Computed values

YPd2Al (Fm-3m), wavelength: 633, thickness: 10 by DFT-PBEsol -> chroma C* 31, solar absorption efficiency of a flat surface 34 %, T_vis (10 nm film) 64 %, bandwidth of hyperbolic dispersion 0.00 eV